Si, C-Zn pair (C(Si)–Zn(Si)), charge 0, spin 1, about C3v symmetry, nucleus: Si with 4 Si at 2.36 Å, 5.95 Å from the atom with the most spin, mean of 6 alike by HSE06 → net spin on the atom (in its Voronoi cell) 0.015 electrons, net s spin on the atom (in its PAW sphere) 0.001 electrons, net p spin on the atom (in its PAW sphere) 0.006 electrons, net d spin on the atom (in its PAW sphere) 0.001 electrons
beta-Si₃N₄, Au at an interstitial site (Auᵢ), charge 0, spin 1/2, about C3h symmetry, nucleus: Au with 9 N at 2.54 to 2.88 Å and 3 Si at 2.70 Å, part of the defect and with the most spin by HSE06 → net spin on the atom (in its Voronoi cell) 0.445 electrons, net s spin on the atom (in its PAW sphere) 0.379 electrons, net p spin on the atom (in its PAW sphere) 0.002 electrons, net d spin on the atom (in its PAW sphere) -0.003 electrons
4H-SiC in P6₃mc, carbon divacancy (v(C)–v(C)), 4H polytype, charge +1, spin 1/2, on the hexagonal site of C and the quasi-cubic site of C, about Cs symmetry, nucleus: Si with 3 C at 1.87 to 1.91 Å and 1 Si at 2.62 Å, with the most spin, mean of 2 alike by PBEsol on HSE06 geometries → net spin on the atom (in its Voronoi cell) 0.205 electrons
monoclinic HfO₂, interstitial Hf (Hfᵢ), charge +3, spin 1/2, about C1 symmetry, nucleus: Hf with 7 O at 2.00 to 2.33 Å and 1 Hf at 2.56 Å, 2.56 Å from the atom with the most spin by r2SCAN on HSE06 geometries → net spin on the atom (in its Voronoi cell) 0.303 electrons
alpha-quartz SiO₂ in P3₂21, C-H pair (C(O)–Hᵢ), charge 0, spin 1/2, about C1 symmetry, nucleus: C with 1 H at 1.08 Å and 2 Si at 1.80 Å, part of the defect and with the most spin by r2SCAN on HSE06 geometries → net spin on the atom (in its Voronoi cell) 0.783 electrons